First-principles data

[PBE+D3(BJ)] orthorhombic ordered W0.5Mo0.5Te2 in Pmn2_1, 2D sheet, 2-layer slab: mean distance to the nearest neighbour = 2.734 Å, height between the outermost atoms = 10.95 Å, mean spacing of the layers = 6.801 Å
[PBE+D3(BJ)] 4H-S2Sn in P6_3mc, 2D sheet, 2-layer slab: mean distance to the nearest neighbour = 2.583 Å, height between the outermost atoms = 8.828 Å, mean spacing of the layers = 5.862 Å